Calculated properties

r2SCAN+D3(BJ) gives Ba6MgPbO2 in Fm-3m a formation energy per atom of -1.38 eV per atom.

HSE gives ZrCoSi in P4/nmm, no. 129 (remark: doubtful: it includes the strain energy of another functional's geometry) a formation energy per atom of -0.75 eV per atom.

r2SCAN-L gives Pd9ZnBi2 in P4/mmm, no. 123 (remark: doubtful: it includes the strain energy of another functional's geometry) a formation energy per atom of -0.27 eV per atom.

vdW-DF2 gives Ta2BP in P63/mmc, no. 194 (remark: doubtful: it includes the strain energy of another functional's geometry) a formation energy per atom of -0.70 eV per atom.